With PBEsol on HSE06 geometries, we obtain for Bi on the Al site in alpha-Al2O3 (charge -1, spin 1/2, about C3 symmetry, nucleus: Al with 6 O at 1.80 to 1.99 Å, 3.92 Å from the atom with the most spin, mean of 3 alike) a quadrupole coupling eQVzz/h of ²⁷Al of -5.01 MHz and a net spin on the atom (in its Voronoi cell) of 0.002 electrons. Calculations on interstitial Cl near the interface of amorphous HfO2 on amorphous In3GaZn2O8 (0.3 Å into the amorphous In3GaZn2O8 from interface 2, bonded to 1 O + 1 Zn at charge +1, bonded to 2 Hf + 1 Zn at charge -1) with DFT-r2SCAN (remark: one site in one model; a metastable level in HSE06; the glass itself may hold the carrier; includes a wider rearrangement of the stack; not converged with the cell's size; the same calculation in HSE06 missed its lab check) yield a transition level above valence band of amorphous In3GaZn2O8 (+1/0) of 0.98 eV. Calculations on an O atom (bonded to 4 In; 2.86 Å from the defect) at interstitial H (charge +1; as a hydroxyl; nearest metals Zn at 2.2 Å, In at 2.6 Å, In at 2.7 Å, In at 2.7 Å and In at 2.9 Å) in amorphous indium zinc oxide with an atomic In:Zn ratio of 1:1 with DFT-r2SCAN (remark: such values missed their lab check; a learned potential made the glass) yield a quadrupole coupling C_Q of ¹⁷O of -2.61 MHz and a field-gradient asymmetry η of 0.61. Calculations on the first transition state in the aqueous cleavage of the Zr-N bond of ZrF3-NH2 (a cluster model of the oxidised surface of a nitride of Zr) by HF2⁻ (3 further explicit waters, etchant at 1 mol/L, a path on which the metal first binds the new group; at this point: Zr-F forms and H transfer) with ωB97M-V/SMD//B3LYP-D4 yield a Zr-N Wiberg bond order (bond to the leaving group) of 0.34, an intrinsic atomic orbital charge on the central Zr of 1.82 e, an intrinsic atomic orbital charge on the leaving N of -0.80 e and a Zr-F Wiberg bond order (forming bond) of 0.09. Calculations on polar orthorhombic ZrO2 (space group Pca2₁) ((011)-oriented film under +3% epitaxial (biaxial) strain, coherent switching in which polar and spacer layers interchange) with r2SCAN+rVV10 (remark: not checked against measurements) yield a switching barrier of 38.9 meV per formula unit, a spontaneous polarization (half the charge switched along c) of 43.4 μC/cm² and a spontaneous polarization (normal to the film) of 29.8 μC/cm². With DFT-r2SCAN, we obtain for VAl3 (vanadium trialuminide) (I4/mmm) (Strukturbericht D0_22) a Bader charge of Al (on the site beside 8 Al and 4 V) of -0.04 e. With transition-state theory on r2SCAN+rVV10, we obtain for a single H adatom on bare MgO(100) (remark: this method missed its lab check on barriers) a rate per path of hopping in the easiest direction (25 °C) of 2.3e+11 s⁻¹, a rate per path of hopping in the easiest direction (100 °C) of 7.6e+11 s⁻¹, a rate per path of hopping in the easiest direction (250 °C) of 3.4e+12 s⁻¹ and a rate per path of hopping in the easiest direction (400 °C) of 8.4e+12 s⁻¹. Calculations on a threefold-coordinated Si atom with one dangling bond and three O neighbours, near the interface between SiO2 and Si(110) (4.3 Å into the amorphous SiO2 from interface 2, total charge 0, reaction: Si• + HCl → Si-Cl + H) with DFT-r2SCAN (remark: one path at one site in one model; the path dips below its end; not checked against measurements) yield an energy of the final state relative to the neutral dangling bond alone and HCl in the gas of -0.24 eV. Calculations on perovskite BaZrO3 with 1 La for Ba and 1 Li for Ba in 8 formula units (lowest arrangement found, stress-free, space group Pm, pseudocubic axes a ≤ b ≤ c) with PBEsol on r2SCAN+rVV10 geometries (remark: not checked against measurements) yield a mean Born effective charge of La along a of 4.27 e, a mean Born effective charge of La along b of 4.23 e, a mean Born effective charge of La along c of 3.90 e, a mean Born effective charge of Zr along a of 6.11 e, a mean Born effective charge of Zr along b of 6.05 e and a mean Born effective charge of Zr along c of 5.86 e. With ωB97M-V//r2SCAN+rVV10, we obtain for the reaction BaCl* + F* + SiCl4(g) → BaCl2* + SiFCl3(g) at a top Ba atom (originally bonded to 7 F) on (111) facet of BaF2 (1.48 nm² supercell) (remark: not checked against measurements) a reaction energy of the ligand's uptake of -0.75 eV. With LAK on r2SCAN geometries, we obtain for a Ga atom (with a share of the trapped electrons; neighbours O at 1.89, 1.89 and 1.92 Å; nearest metal Ga at 2.45 Å; 2.78 Å from the defect) at interstitial H (charge -1; as a hydroxyl; nearest metals Ga at 2.3 Å, Ga at 2.8 Å, Ga at 2.8 Å, Ga at 2.8 Å and Ga at 3.2 Å) in amorphous indium gallium oxide with an atomic In:Ga ratio of 1:5 (remark: such values missed their lab check; a learned potential made the glass; the structure isn't a minimum in HSE06; metals trap two of the electrons, and in HSE06 such forms are almost never as stable as charge +1) a quadrupole coupling C_Q of ⁷¹Ga of -26.2 MHz and a field-gradient asymmetry η of 0.27. Calculations on gold-site cobalt (Co(Au)) in AuAl2 (purple plague) (Fm-3m) with optB86b-vdW on r2SCAN geometries (remark: not checked against measurements) yield a solution energy (against bulk Co and bulk Au) of 0.10 eV. With r2SCAN molecular dynamics, we obtain for the recoil ejection of O from the surface of initially bare Cu(111), then modified (added O: 1.5 per nm²) (kick along the outward normal to the O atom, which has 3 O-Cu bonds to the surface and is outermost, 0.66 nm² cell at 0 K) (remark: not checked against measurements; may be off, as the trajectory didn't conserve energy well) an outward kinetic energy left to the O once it has escaped (estimated after a recoil of 5.02 eV) of 0.10 eV. Calculations on O interstitial near the m-HfO2(001)/a-SiO2 interface (distance to interface 1 = 5.5 Å, in a-SiO2, CN(O) = 1 at q = +2, CN(Si) = 2 at q = -2) with HISS (remark: one site in one model; a metastable level in HSE06; the defect moves or rebonds away from this site; its depth differs with its charge; the same calculation in HSE06 missed its lab check) yield a transition level above valence band of monoclinic HfO2 (+1/0) of 2.14 eV. With ωB97M-V//r2SCAN+rVV10, we obtain for a neutral B atom on In's site in clean InP(001)-2×4 with mixed dimers (2.77 nm² cell) (remark: r2SCAN+rVV10 missed its lab check) a segregation energy from the sixth atomic layer to the top atomic layer (negative if favourable) of 0.37 eV, a segregation energy from the sixth atomic layer to the second atomic layer (a fourfold site next to two cations) (negative if favourable) of 0.27 eV, a segregation energy from the sixth atomic layer to the second atomic layer (a threefold site next to one cation) (negative if favourable) of 0.14 eV and a segregation energy from the sixth atomic layer to the fourth atomic layer (negative if favourable) of -0.37 eV. Calculations on Al on Hf's site next to Ta on Hf's site in monoclinic HfO2 (P21/c) (charge -1, spin 1/2, about C1 symmetry, nucleus: Hf with 7 O at 2.03 to 2.25 Å, 3.38 Å from the atom with the most spin) with r2SCAN on HSE06 geometries (remark: hardly checked against measurements for such a metal; the isotropic part lacks core polarization) yield an isotropic ¹⁷⁷Hf hyperfine coupling a of 22.8 MHz and an axial ¹⁷⁷Hf hyperfine coupling b (A∥ = a + 2b) of -0.42 MHz. Calculations on the reaction 1/2 H2(g) → H(surface) on initially clean Mo(100) after adsorption of 10.1 H atoms per nm² (0.79 nm² supercell) with rev-vdW-DF2//r2SCAN+rVV10 (remark: r2SCAN+rVV10 missed its lab check; r2SCAN+rVV10's magnetism here may be an artefact) yield a mean reaction energy (from zero up to this coverage) of -0.63 eV and a mean reaction energy (from 7.6 per nm² up to this coverage) of -0.57 eV. Calculations on the gas-phase dissociative ionization e⁻ + InCl2(NEtMe) → InCl(NEtMe)⁺ (rearranged) + Cl + 2 e⁻ with CCSD(T)//ωB97X-D3(BJ) (remark: not checked against measurements) yield a thermochemical threshold energy at 0 K of 10.70 eV. With PBE0-D3(BJ)/SMD//B3LYP-D4, we obtain for the cleavage of the Ge–Ge bond in the Ge cluster model Ge(GeH3)(OH)2-GeH3 by aqueous OH⁻ (with 1 more explicit water and 1 M etchant, adduct-forming associative path) (remark: this method missed its lab check; the change with temperature is unreliable; with so few waters the barrier may be far off; ωB97M-V's barriers for Ge and SiGe are far above those from measured etch rates) a log10 of the Eyring rate per bond in s⁻¹ (80 °C, 1 mol/L of etchant) of 3.7. With HSE06 ΔSCF on r2SCAN geometries, we obtain for an In atom (with a share of the trapped electrons; neighbours O at 2.13, 2.27, 2.31, 2.46 and 2.53 Å; nearest metal Ga at 2.64 Å; 1.68 Å from the defect) at an O vacancy (charge 0; the missing O was bonded to 2 In and 1 Ga; nearest metals Ga at 1.6 Å, In at 1.7 Å, In at 2.7 Å, In at 2.9 Å and Ga at 3.4 Å) in amorphous indium gallium oxide with an atomic In:Ga ratio of 1:2 (remark: not checked against measurements; a learned potential made the glass) a core-level In 3d binding-energy shift (relative to its element's mean in the defect-free film) of -0.07 eV. With r2SCAN+rVV10, we obtain for the band of the Ge-Si stretch of SiH2 bonded to Ge and Si (one mode per cell) at the reacting site after the step Si2H6(g) → Si2H5* + H* (at neighbouring atoms of two dimers in one row (bare Ge and bare Ge)) on clean Ge(001)-2×1 (2.6 nm² cell) (remark: not checked against measurements; the product may have lower forms) an infrared intensity (per cell, field normal to the surface) of 0.2 km/mol. With DFT-r2SCAN, we obtain for an O atom (bonded to 2 In and 2 Zn at 2.02 to 2.23 Å) in amorphous indium zinc oxide with an atomic In:Zn ratio of 1:5 (pristine, quenched model 4) (remark: such values missed their lab check; a learned potential made the glass) a quadrupole coupling C_Q of ¹⁷O of 2.32 MHz and a field-gradient asymmetry η of 0.32. With r2SCAN+rVV10//rev-vdW-DF2, we obtain for the elementary step Al(CH3)2Cl* → Al(CH3)2* + Cl* on RhAl(110) (Al/Rh termination, CH2CHCH2 precoverage 3.0 nm⁻²) (supercell area of 1.01 nm²) (remark: the same calculation in rev-vdW-DF2 missed its lab check on clean surfaces' barriers) an activation barrier from the adsorbed reactant of 0.63 eV, an energy of the transition state relative to the gas-phase reactant of -1.09 eV and an energy of the transition state less that on the clean surface, both relative to the gas of 0.74 eV. Calculations on an O atom (bonded to 3 Ga; 2.49 Å from the defect) at an O vacancy (charge +2; the missing O was bonded to 2 Ga and 1 Zn; nearest metals Ga at 1.8 Å, Zn at 2.3 Å, Ga at 2.4 Å, Ga at 3.1 Å and Ga at 3.1 Å) in amorphous Ga-Zn oxide (Ga:Zn = 2:1) with HSE06 on r2SCAN geometries (remark: such values missed their lab check; a learned potential made the glass) yield a quadrupole coupling C_Q of ¹⁷O of 4.98 MHz. With DD-r2SCAN, we obtain for silicon-site magnesium complexed with a carbon self-interstitial (Mg(Si)–C(i)) in 4H-silicon carbide (cubic-like Si lattice site (k), N↑ − N↓ = 1 at charge +1 and 0 at charge 0 (moments in μB), local-minimum but not lowest-energy structure at charge +1) (remark: from an extrapolated curve; such barriers missed their lab check, and real ones can be far lower) a classical capture barrier from the configuration-coordinate curves (hole capture at charge 0) of 0.01 eV. With HSE06 on r2SCAN geometries, we obtain for an O atom (bonded to 2 In and 1 Zn at 1.98 to 2.05 Å) in amorphous phase of In-Ga-Zn-O with 5:1:3 cation stoichiometry (pristine, quenched model 5) (remark: such values missed their lab check; a learned potential made the glass) a quadrupole coupling C_Q of ¹⁷O of 5.63 MHz. Calculations on an In atom (bonded to 5 O at 2.10 to 2.15 Å) in amorphous indium zinc oxide with an atomic In:Zn ratio of 5:1 (pristine, quenched model 6) with HSE06 on r2SCAN geometries (remark: such values missed their lab check, which had only other elements; a learned potential made the glass) yield a quadrupole coupling C_Q of ¹¹⁵In of 231 MHz. With B3LYP-D4/C-PCM, we obtain for the second transition state in the aqueous cleavage of the Si-O bond of Si(OSiH3)(OH)2-OH (a cluster model of SiO2) by HO2⁻ (keeping its O-O bond) (3 further explicit waters, etchant at 1 mol/L, associative path; at this point: Si-O breaks and H transfer) a Si-O distance (bond to the leaving group) of 2.195 Å and a magnitude of the imaginary frequency of 170 cm-1. Calculations on diffusion of the pair of substitutional Si and a vacancy on Al sites along the Σ5 (310)[001] symmetric tilt grain boundary in CsCl-type IrAl with DFT-PBEsol (remark: not checked against measurements) yield a segregation energy from the same defect in bulk IrAl (negative if bound) of -0.30 eV. With DFT-PBEsol, we obtain for the band of the bend of OH bonded to Hf and Si (one mode per cell) at the reacting site before the step O-HfI3* + NH3 → O-HfI2(NH2)* + HI (earlier: HfI4 binds at O-H and loses I as HI) on OH-terminated α-cristobalite SiO2(101) with 4.9 single Si-OH groups per nm² (1.6 nm² surface cell) (remark: not checked against measurements; rough, from few k-points) an infrared intensity (per cell, summed over both in-plane directions) of 88 km/mol. With DFT-r2SCAN, we obtain for a Ga atom (bonded to 5 O; to 4 O without the defect; 3.21 Å from the defect) at interstitial H (charge -1; as H on metal; nearest metals Ga at 1.5 Å, Zn at 2.8 Å, Zn at 2.9 Å, Ga at 3.1 Å and Ga at 3.2 Å) in amorphous gallium zinc oxide with an atomic Ga:Zn ratio of 1:1 (remark: such values missed their lab check; a learned potential made the glass; usually not the lowest form at this charge) a quadrupole coupling C_Q of ⁷¹Ga of -15.6 MHz and a field-gradient asymmetry η of 0.72. Calculations on N on O's site in Dy2O3 (Ia-3) (with chemical potentials relative to the elements of 0 eV for N and 0 eV for O) with r2SCAN with HSE06 band edges (remark: an unsure finite-size correction; the guest's 4f shell is frozen; not checked against measurements) yield a formation energy with Fermi level at valence band top (charge +5) of 0.32 eV and a formation energy with Fermi level at valence band top (charge +4) of 0.09 eV.